With r²SCAN, we obtain for Ar solute at the (101̄2)[12̄10] symmetrical tilt grain boundary in hcp Ru (0.69 nm² per solute atom) (remark: not checked against measurements) a ΔE_seg,FS from substitutional bulk Ru, solute in as-cleaved position, negative if bound of -6.90 eV.